First-principles data

An O atom (neighbours Ga at 1.87 Å (which has 4 O), Zn at 1.99 Å (4 O), Zn at 2.07 Å (4 O), Zn at 2.15 Å (6 O)) in amorphous InGaZnO4 (cooled at 270 K/ps) (defect-free, quenched sample 4, 1 eV broadening, energy scale calibrated to ZnO's measured peak) was studied in r²SCAN with a full core hole (remark: not checked against measurements; a learned potential made the glass), where its peak cross-section of the O K-edge absorption (1st of 2 peaks) equals 1.19 Mb and its peak cross-section of the O K-edge absorption (2nd of 2 peaks) equals 1.24 Mb.